orthorhombic CdZn₂O₃ (#36)
functional: hybrid DFT (HSE06)
net magnetic moment μ: 0.00 Bohr magnetons per atom

tetragonal Na3PS4 (P-421c)
functional: r2SCAN+rVV10
net magnetic moment μ: 0.00 Bohr magnetons per atom

monoclinic Na₂S₄O₆·2H₂O (#5)
functional: r2SCAN+rVV10
net magnetic moment μ: 0.00 Bohr magnetons per atom

rhombohedral Al₃CrO₆ (#146)
functional: r2SCAN+U
net magnetic moment μ: 0.00 Bohr magnetons per atom

triclinic Li₄Fe₃Ti₃Sb₂O₁₆ (#1)
functional: r2SCAN+U
net magnetic moment μ: 0.00 Bohr magnetons per atom

cubic Ca₆MoO₈ (#225)
functional: r2SCAN+rVV10
net magnetic moment μ: 0.00 Bohr magnetons per atom

Mn3Sn (Fm-3m)
functional: DFT (r2SCAN)
net magnetic moment μ: 0.84 Bohr magnetons per atom

trigonal FeCu₃Al₆ (#156)
functional: DFT (r2SCAN)
net magnetic moment μ: 0.00 Bohr magnetons per atom

tetragonal ordered ScIn₀.₅Al₀.₅ (#123)
functional: DFT (r2SCAN)
net magnetic moment μ: 0.00 Bohr magnetons per atom

monoclinic YTa₃N₆ (#11)
functional: DFT (r2SCAN)
net magnetic moment μ: 0.00 Bohr magnetons per atom

orthorhombic perovskite ScVO₃
functional: hybrid DFT (HSE06)
net magnetic moment μ: 0.00 Bohr magnetons per atom

orthorhombic Y₃Co₃Ru (#63)
functional: DFT (r2SCAN)
net magnetic moment μ: 0.00 Bohr magnetons per atom